- C14H14ClN3O (space group P-1, triclinic): r²SCAN+rVV10 average volume per atom 9.5 Å³ per atom
- CaGa3Al4 (space group P4/mmm): r²SCAN average volume per atom 19.5 Å³ per atom